DFT results

DFT-r2SCAN gives Cr3FeAs4 (P2/m) a ΔEf of -0.30 eV/atom. r2SCAN+rVV10 predicts that Fm-3m Pt(100) on P-3m1 Zr5Te6(10-11) has an interface separation energy of 3.11 J/m^2, a shortest nearest-neighbour distance across the interface of 2.52 Å and a contact potential across the interface of 1.73 eV. r2SCAN+rVV10 gives cubic Rh(100) on top of monoclinic Ni3Sn4(100) an interface separation energy of 3.90 J/m^2, a shortest nearest-neighbour distance across the interface of 2.50 Å and a contact potential across the interface of 0.703 eV. HSE06 + SOC gives the junction between Ge and Si0.03125Ge0.84375Sn0.125 (substrate: Si0.03Ge0.97(001)) a conduction band offset (second layer relative to the first layer) of -0.0524 eV, a valence band offset (first layer relative to the second layer) of -0.230 eV, a computed band gap Eg of the first layer of 0.715 eV and a computed band gap Eg of the second layer of 0.432 eV. r2SCAN+rVV10 predicts that R-3m Bi(0001) on Pm-3n Nb3Sn(111) has an interface separation energy of 1.83 J/m^2, a shortest nearest-neighbour distance across the interface of 3.05 Å and a contact potential across the interface of 0.0857 eV. r2SCAN+rVV10 with HSE06 band edges gives the PtSe2/HfNCl vdW heterojunction a conduction band offset (top layer relative to the bottom layer) of -0.00234 eV. r2SCAN+rVV10 gives I-4 ZnAl2Te4(100) on I-42d CuInSe2(110) an interface separation energy of 0.158 J/m^2, a shortest nearest-neighbour distance across the interface of 3.07 Å and a dipole-induced potential shift at the interface of -0.504 eV. r2SCAN+rVV10 gives Pbcn FeAl3Si2(100) on Im-3m W(110) an interface separation energy of 3.95 J/m^2, a shortest nearest-neighbour distance across the interface of 2.42 Å and a contact potential across the interface of -0.352 eV. r2SCAN+rVV10 with HSE06 band edges gives SnO on PtTeS a conduction band offset (top layer relative to the bottom layer) of 2.55 eV. a dielectric-dependent hybrid + SOC predicts that the junction between β-(AlxGa1−x)2O3 (x = 0.375) and β-(AlxGa1−x)2O3 (x = 0.25) (substrate: β-Al0.75Ga1.25O3(001)) has a conduction band offset (second layer relative to the first layer) of -0.237 eV, a computed band gap Eg of the first layer of 5.94 eV and a computed band gap Eg of the second layer of 5.61 eV. r2SCAN+rVV10 with HSE06 band edges gives orthorhombic Rh2S3(001) with an orthorhombic ScAlN2(010) [wurtzite (10-10)] overlayer a valence band offset (film relative to the substrate) of -1.06 eV and a conduction band offset (film relative to the substrate) of 2.01 eV. r2SCAN+rVV10 gives Im-3m Ta(100) on I-42d MgSiAs2(110) (remark: this method failed a lab check: work of separation) an interface separation energy of 3.28 J/m^2.